formula  space group  system  functional  CQ(²⁵Mg) [MHz]  Voronoi spin population of the atom [electrons]
MgO  Fm-3m  N on O's site next to Na on Mg's site, charge -1, spin 1/2, about C4v symmetry, nucleus: Mg with 5 O at 2.09 to 2.14 Å and 1 N at 2.12 Å, 2.12 Å from the atom with the most spin, mean of 4 alike  DD-PBE0 on HSE06 geometries  -5.40  -0.002